LaYGe2 (Amm2) by LAK -> density of states within about 0.2 eV of the Fermi level 0.592 states/eV per atom, mean Fermi velocity 3.945 10⁵ m/s
tetragonal Ba1 Cd2 Sb1 (P4mm, #99), constrained to the BaIn2Sb lattice by AM05 -> density of states within about 0.2 eV of the Fermi level 0.528 states/eV per atom, mean Fermi velocity 4.299 10⁵ m/s, Drude plasma energy (mean over directions) 3.115 eV, Drude plasma energy (in the basal plane) 3.270 eV, Drude plasma energy (along c) 2.781 eV, resistivity times mean free path, ρλ (mean over directions) 27.60 10⁻¹⁶ Ω m²
hexagonal Ca1 Ge1 Ru3 Sn1 (P-6m2, #187) by HSE06 -> density of states within about 0.2 eV of the Fermi level 0.438 states/eV per atom, spin polarisation near the Fermi level -9.32 %, largest spin moment on one atom 0.687 μB
MgRhPtAu (Pmmm) by HSE06 -> density of states within about 0.2 eV of the Fermi level 0.682 states/eV per atom, mean Fermi velocity 4.885 10⁵ m/s, shear modulus (Hill average) 61.64 GPa, Young's modulus (Hill average) 164.9 GPa, Poisson's ratio (Hill average) 0.338, longitudinal speed of sound in a polycrystal 4.236 km/s
Ti6Al2C (P4/mmm), on the lattice of Ti6Ga2C by LDA -> density of states within about 0.2 eV of the Fermi level 0.994 states/eV per atom
orthorhombic Cs1 In2 (Imma, #74) by AM05 -> density of states within about 0.2 eV of the Fermi level 0.805 states/eV per atom
hexagonal C1 Ge1 W2 (P63/mmc, #194), constrained to the Nb2GeC lattice by PBEsol -> density of states within about 0.2 eV of the Fermi level 0.543 states/eV per atom
cubic Ge1 Mg3 N1 (Pm-3m, #221) by HSEsol -> density of states within about 0.2 eV of the Fermi level 0.348 states/eV per atom
monoclinic As1 Cu3 Se2 Te2 (C2, #5) by r2SCAN -> density of states within about 0.2 eV of the Fermi level 0.295 states/eV per atom
hexagonal Ga1 Mg1 Pd2 (P63/mmc, #194) by r2SCAN+D3(BJ)-ATM -> density of states within about 0.2 eV of the Fermi level 0.401 states/eV per atom
rhombohedral Au1 Ba2 Cu1 (R3m, #160), uniaxial strain ∥ [1-100]: +2.4%, transverse dimensions constant by r2SCAN+SOC -> density of states within about 0.2 eV of the Fermi level 0.659 states/eV per atom, mean Fermi velocity 3.467 10⁵ m/s
IrAgZn4Si2 (P-6m2) by mBEEF -> density of states within about 0.2 eV of the Fermi level 0.251 states/eV per atom